Simulation summary

Calculations on a (11-20)-oriented hafnium(III) nitride surface (#194) (d_slab = 9.4 Å) with DFT (LDA) yield a density of states at the Fermi level of 0.621 states/eV per atom. Calculations on a (100)-oriented MnP-type nickel monosilicide surface (d_slab = 7.6 Å) with DFT (r2SCAN) yield a density of states at the Fermi level of 0.533 states/eV per atom. Calculations on a two-dimensional (2D) nanosheet of 1T-platinum(IV) selenide (#164) (3-layer-thick film) with DFT (LDA) yield a density of states at the Fermi level of 0.175 states/eV per atom. With DFT (PBE), we obtain for a (001)-oriented Ca2InN surface (#63) (d_slab = 5.0 Å) (remark: doubtful) a density of states at the Fermi level of 0.572 states/eV per atom.